Computed values

* cubic Bi1 O6 Sc3 in Ia-3, cubic: DFT-HSE06 calculated minimum direct band gap 3.09 eV, calculated band gap including spin-orbit coupling 2.88 eV